Q: What does LAK give for Ta2Co [I4/mcm]?
A: The enthalpy of formation is -0.1 eV per atom.